{"compound": "gas-phase proton-transfer reaction WO(OH)F3 + H2O → WO(OH)2F2 + HF", "method": "ωB97M-V//ωB97X-D3(BJ)", "remark": "this method missed its lab check on activation energies; the saddle lies below the separated products", "activation enthalpy at 298 K relative to the separated reactants on the singlet surface [kJ mol⁻¹]": 0.2}
{"compound": "gas-phase silylation reaction SiH2I2 + SiH2Cl2 → SiH2ISiHCl2 + HI", "method": "CCSD(T)//ωB97X-D3(BJ)", "remark": "not checked against measurements; its basis overbinds saddles with such heavy atoms, so the barrier is probably too low", "activation enthalpy at 298 K relative to the separated reactants on the singlet surface [kJ mol⁻¹]": 220.0}
{"compound": "gas-phase proton-transfer reaction Si(CH3)4 + HI → SiI(CH3)3 + CH4", "method": "PW6B95-D3(BJ)//ωB97X-D3(BJ)", "remark": "the same calculation in ωB97M-V missed its lab check on activation energies", "activation enthalpy at 298 K relative to the separated reactants on the singlet surface [kJ mol⁻¹]": 128.3}
{"compound": "gas-phase reaction WOF4 + (CH3)2NNH2 → WO(CH3N(CH3)NH)F3 + HF", "method": "CCSD(T)//ωB97X-D3(BJ)", "remark": "the same calculation in ωB97M-V missed its lab check on activation energies; the saddle lies below the separated products; its basis overbinds saddles with such heavy atoms, so the barrier is probably too low", "activation enthalpy at 298 K relative to the separated reactants on the singlet surface [kJ mol⁻¹]": -28.4}
{"compound": "the gas-phase oxidative addition Pt(CH3)2(CO) + H2O → PtH(CH3)2(OH)(CO)", "method": "PBE0-D3(BJ)//ωB97X-D3(BJ)", "remark": "the same calculation in ωB97M-V missed its lab check on activation energies", "activation enthalpy at 298 K relative to the separated reactants on the singlet surface [kJ mol⁻¹]": 105.1}
{"compound": "metathesis reaction VCl4 + Si2H6 → VHCl3 + SiH3SiH2Cl in the gas phase", "method": "r2SCAN-D4//ωB97X-D3(BJ)", "remark": "not checked against measurements", "H(TS) − H(separated reactants) at 298 K on the doublet (S = 1/2) surface [kJ mol⁻¹]": 99.7}
{"compound": "the gas-phase insertion SiH(CH3)3 + SiHCl → CH3SiH(CH3)SiHClCH3", "method": "PBE0-D3(BJ)//ωB97X-D3(BJ)", "remark": "the same calculation in ωB97M-V missed its lab check on activation energies", "activation enthalpy at 298 K relative to the separated reactants on the singlet surface [kJ mol⁻¹]": 44.6}
{"compound": "gas-phase proton-transfer reaction MoO(CH3O)3Cl + CH3OH → MoO(CH3O)4 + HCl", "method": "PBE0-D3(BJ)//ωB97X-D3(BJ)", "remark": "the same calculation in ωB97M-V missed its lab check on activation energies; the saddle lies below the separated products", "activation enthalpy at 298 K relative to the separated reactants on the singlet surface [kJ mol⁻¹]": -0.2}
{"compound": "gas-phase proton-transfer reaction SiHCl2F + HF → SiCl2F2 + H2", "method": "ωB97M-V//ωB97X-D3(BJ)", "remark": "this method missed its lab check on activation energies", "activation enthalpy at 298 K relative to the separated reactants on the singlet surface [kJ mol⁻¹]": 127.4}
{"compound": "gas-phase abstraction pathway from In(CH3)3 + CF3 to In(CH2)(CH3)2 + CHF3", "method": "r2SCAN-D4//ωB97X-D3(BJ)", "remark": "the same calculation in ωB97M-V missed its lab check on activation energies", "H(TS) − H(separated reactants) at 298 K on the doublet (S = 1/2) surface [kJ mol⁻¹]": 14.6}
{"compound": "the gas-phase ligand exchange Rh(hfac)(CO)2 + SiH(CH3)3 → RhH(CO)2 + Si(CH3)3(OC(CF3)(CHC(CF3)(O)))", "system": "hfac: hexafluoroacetylacetonate", "method": "ωB97M-V//ωB97X-D3(BJ)", "remark": "not checked against measurements", "activation enthalpy at 298 K relative to the separated reactants on the singlet surface [kJ mol⁻¹]": 88.9}
{"compound": "metathesis reaction GeCl3CH3 + Al(CH3)3 → GeCl2(CH3)2 + Al(CH3)2Cl in the gas phase", "method": "r2SCAN-D4//ωB97X-D3(BJ)", "remark": "not checked against measurements", "activation enthalpy at 298 K relative to the separated reactants on the singlet surface [kJ mol⁻¹]": 43.8}
{"compound": "the gas-phase protolysis V(N(CH3)2)4 + N2H4 → V(N(CH3)2)3(NH2NH) + HN(CH3)2", "method": "PW6B95-D3(BJ)//ωB97X-D3(BJ)", "remark": "the same calculation in ωB97M-V missed its lab check on activation energies; part of the path wasn't followed, so the barrier may be higher", "H(TS) − H(separated reactants) at 298 K on the doublet (S = 1/2) surface [kJ mol⁻¹]": 60.3}
{"compound": "the gas-phase ligand exchange WH2Cl3 + SiH4 → WH3Cl2 + SiH3Cl", "method": "CCSD(T)//ωB97X-D3(BJ)", "remark": "not checked against measurements; a structure keeps a stray imaginary mode; strong spin-orbit coupling is left out; its basis overbinds saddles with such heavy atoms, so the barrier is probably too low", "H(TS) − H(separated reactants) at 298 K on the doublet (S = 1/2) surface [kJ mol⁻¹]": 53.6}
{"compound": "metathesis reaction GeCl4 + SiF4 → GeCl3F + SiClF3 in the gas phase", "method": "ωB97M-V//ωB97X-D3(BJ)", "remark": "not checked against measurements", "activation enthalpy at 298 K relative to the separated reactants on the singlet surface [kJ mol⁻¹]": 162.8}
{"compound": "metathesis reaction HfI4 + GeH4 → HfHI3 + GeH3I in the gas phase", "method": "PW6B95-D3(BJ)//ωB97X-D3(BJ)", "remark": "not checked against measurements; the saddle lies below the separated products", "activation enthalpy at 298 K relative to the separated reactants on the singlet surface [kJ mol⁻¹]": 106.7}